First-principles data

r²SCAN+rVV10 predicts that the (0 1 0) face of Zn2HgSe3 in No. 9 (18.5 Å film) has an ionization potential of 5.80 eV.